At the ωB97M-V without VV10//ωB97X-D3(BJ) level, gaseous BBr3(NCMe) (name: (acetonitrile)tribromoboron) (remark: not checked against measurements) shows a rotationally averaged electronic polarisability in the static limit of 16.8 Å^3. At the ωB97M-V without VV10//ωB97X-D3(BJ) level, gaseous TiF4(OMe2) (name: (dimethyl ether)tetrafluorotitanium) (remark: not checked against measurements) shows a rotationally averaged electronic polarisability in the static limit of 9.73 Å^3. According to ωB97M-V without VV10//ωB97X-D3(BJ), gaseous Ti(NEtMe)4 (name: tetrakis(ethylmethylamido)titanium) (remark: not checked against measurements) has a rotationally averaged electronic polarisability in the static limit of 34.2 Å^3. At the ωB97M-V without VV10//ωB97X-D3(BJ) level, gaseous PdBr2 (name: palladium dibromide) (remark: not checked against measurements) shows a rotationally averaged electronic polarisability in the static limit of 11.8 Å^3.